When a substitutional scandium impurity at the carbon site (ScC) in zinc-blende carborundum is calculated with r2SCAN with HSE06 band edges (remark: a charge may not be stable; this method missed its lab check), the highest stable charge state is 4 e.
When a substitutional lanthanum impurity at the gallium site (LaGa) in zinc-blende gallium(III) antimonide (space group F-43m) is calculated with DD-RSH-CAM (remark: a charge may not be stable), the highest stable charge state is 2 e and the q_min (lowest stable charge state) is 0.00 e.
We ran HSE06 on interstitial Cr in monoclinic ZrO2 (space group P21/c) (remark: a lower state may be missing; this method missed its lab check) and found that its highest stable charge state is 4 e and its q_min (lowest stable charge state) is -1 e.
When a substitutional aluminum impurity at the germanium site (AlGe) in rutile germanium(IV) oxide is calculated with r2SCAN with HSE06 band edges (remark: a further charge may be stable; this method missed its lab check), the highest stable charge state is 0.00 e and the q_min (lowest stable charge state) is -1 e.
We ran HSE06 on a substitutional iridium impurity at the gallium site (IrGa) in wurtzite gallium mononitride (space group P63mc) and found that its highest stable charge state is 2 e and its q_min (lowest stable charge state) is -1 e.
When interstitial B in HfZrO4 (space group P21) (an ordered alloy) is calculated with r2SCAN with HSE06 band edges (remark: a lower state may be missing), the highest stable charge state is 3 e and the q_min (lowest stable charge state) is -1 e.
When a substitutional selenium impurity at the oxygen site (SeO) in wurtzite zinc monoxide is calculated with HSE06, the highest stable charge state is 2 e and the q_min (lowest stable charge state) is 0.00 e.
When a substitutional zinc impurity at the aluminum site (ZnAl) in ordered Sc0.125Al0.875N (space group Cm) (an ordered alloy, on the 2a site with 4 N neighbours at a mean 1.91 Å) is calculated with DD-RSH-CAM (remark: a lower state may be missing; the carriers may be the host's own; a charge may not be stable; a further charge may be stable; this method missed its lab check), the highest stable charge state is 1 e.
When N on O's site in tetragonal BaTiO3 (space group P4mm) (on the 2c site with 2 Ti neighbours at a mean 1.99 Å) is calculated with HSE06 (remark: the perfect host is probably unstable at 0 K; a further charge may be stable; not checked against measurements), the highest stable charge state is 5 e and the q_min (lowest stable charge state) is -1 e.
When a substitutional beryllium impurity at the germanium site (BeGe) in ordered Ge0.25Si0.75 (space group P-4m2) (an ordered alloy) is calculated with r2SCAN with HSE06 band edges (remark: a further charge may be stable; this method missed its lab check), the highest stable charge state is 0.00 e and the q_min (lowest stable charge state) is -2 e.
When a boron interstitial defect (B_i) in ordered GeSe0.75S0.25 (space group P-1) (an ordered alloy) is calculated with HSE06 (remark: a lower state may be missing; a further charge may be stable; this method missed its lab check), the highest stable charge state is 3 e and the q_min (lowest stable charge state) is -3 e.
We ran r2SCAN with HSE06 band edges on interstitial Fe in zinc-blende AlP (space group F-43m) (remark: a lower state may be missing; a further charge may be stable) and found that its highest stable charge state is 2 e and its q_min (lowest stable charge state) is 0.00 e.
We ran DD-RSH-CAM on Gd on Ge's site in cristobalite-like GeSe2 (space group I-42d) (remark: this method missed its lab check) and found that its highest stable charge state is 1 e and its q_min (lowest stable charge state) is -1 e.
When a substitutional carbon impurity at the antimony site (CSb) in orthorhombic diantimony triselenide (space group Pnma) (on the 4c site with 5 Se neighbours at a mean 2.84 Å) is calculated with DD-RSH-CAM (remark: this method missed its lab check), the highest stable charge state is 1 e and the q_min (lowest stable charge state) is -1 e.
When a substitutional magnesium impurity at the antimony site (MgSb) in tellurantimony (diantimony tritelluride) is calculated with DD-RSH-CAM (remark: this method missed its lab check), the highest stable charge state is 0.00 e and the q_min (lowest stable charge state) is -1 e.
When a substitutional fluorine impurity at the arsenic site (FAs) in zinc-blende gallium monoarsenide (space group F-43m) is calculated with r2SCAN with HSE06 band edges (remark: a further charge may be stable), the highest stable charge state is 2 e and the q_min (lowest stable charge state) is 0.00 e.
When a substitutional tungsten impurity at the zinc site (WZn) in zinc-blende ZnTe is calculated with r2SCAN+rVV10 with HSE06 band edges (remark: a further charge may be stable), the highest stable charge state is 2 e.
We ran r2SCAN with HSE06 band edges on Ir on Sn's site in rutile SnO2 (space group P42/mnm) (remark: a charge may not be stable; the carriers may be the host's own) and found that its highest stable charge state is 3 e.
We ran r2SCAN with HSE06 band edges on a ruthenium interstitial defect (Ru_i) in hafnium(IV) silicate (HfSiO4) (space group I41/amd) (remark: a lower state may be missing) and found that its highest stable charge state is 4 e.
We ran r2SCAN with HSE06 band edges on a substitutional cerium impurity at the hafnium site (CeHf) in ferroelectric orthorhombic hafnium(IV) oxide (remark: a further charge may be stable; not checked against measurements) and found that its highest stable charge state is 0.00 e.
When a tungsten interstitial defect (W_i) in zircon-type ZrSiO4 is calculated with HSE06 (remark: a lower state may be missing; this method missed its lab check), the highest stable charge state is 6 e.
When a titanium interstitial defect (Ti_i) in boron nitride (BN) (space group F-43m) is calculated with HSE06 (remark: a lower state may be missing; this method missed its lab check), the highest stable charge state is 4 e and the q_min (lowest stable charge state) is -1 e.
We ran DD-RSH-CAM on B on W's site in 2H-WS2 (space group P63/mmc) (remark: this method missed its lab check) and found that its highest stable charge state is 0.00 e and its q_min (lowest stable charge state) is -2 e.
We ran HSE06 on an adatom of H on free-standing monolayer MoS2 (2H) under 2% biaxial compression and found that its most positive stable charge state is 1 e and its q_min (stable charge states) is -1 e.
When intralayer interstitial Li in free-standing monolayer WSe2 (2H phase) is calculated with HSE06 (remark: a further charge may be stable), the most positive stable charge state is 0.00 e and the q_min (stable charge states) is -1 e.
We ran DD-RSH-CAM on a substitutional zirconium impurity (ZrGe) in α-germanium (remark: a charge may not be stable; a further charge may be stable; this method missed its lab check) and found that its highest stable charge state is 0.00 e and its q_min (lowest stable charge state) is -1 e.
We ran r2SCAN with HSE06 band edges on a substitutional niobium impurity at the gallium site (NbGa) in IGZO (ZnInGaO4) (space group R3m) (remark: a further charge may be stable) and found that its highest stable charge state is 2 e and its q_min (lowest stable charge state) is 0.00 e.
We ran DD-RSH-CAM on interstitial Mo in Ta3N5 (space group Cmcm) (remark: a lower state may be missing; a further charge may be stable; this method missed its lab check) and found that its highest stable charge state is 6 e and its q_min (lowest stable charge state) is 0.00 e.
When interstitial Cl in wurtzite CdSe (space group P63mc) is calculated with HSE06 (remark: a lower state may be missing; a charge may not be stable; a further charge may be stable; the guest may have taken a host atom's site; this method missed its lab check), the highest stable charge state is 2 e.
We ran r2SCAN+rVV10 with HSE06 band edges on a substitutional oxygen impurity (OTe) in trigonal tellurium (remark: a charge may not be stable; this method missed its lab check) and found that its highest stable charge state is 0.00 e and its q_min (lowest stable charge state) is -2 e.
When a substitutional palladium impurity at the silicon site (PdSi) in disilicon dinitride oxide (Si2ON2) (space group Cmc21) is calculated with HSE06 (remark: a further charge may be stable), the highest stable charge state is 1 e and the q_min (lowest stable charge state) is -4 e.
We ran r2SCAN with HSE06 band edges on a substitutional boron impurity at the aluminum site (BAl) in ordered Ga0.125Al0.875N (space group Cm) (an ordered alloy, on the 4b site with 4 N neighbours at a mean 1.89 Å) (remark: a charge may not be stable; a further charge may be stable) and found that its highest stable charge state is 1 e and its q_min (lowest stable charge state) is 0.00 e.